DFT results

With r2SCAN+U, we obtain for Fe2O9W2 in Cmc2_1 an elastic shear modulus of 35 GPa and an elastic modulus of 72 GPa.